Calculated properties

amorphous InGaZnO₄ quenched at 270 K/ps, O atom (bonded to 1 In, 1 Ga and 1 Zn; 2.61 Å from the defect) at interstitial H (charge -1; as H on metal; nearest metals Ga at 1.7 Å, Zn at 1.8 Å, Zn at 2.6 Å, In at 3.0 Å and Ga at 3.1 Å); LAK on r2SCAN geometries (remark: such values missed their lab check; a learned potential made the glass; usually not the lowest form at this charge); quadrupole coupling C_Q of ¹⁷O 4.83 MHz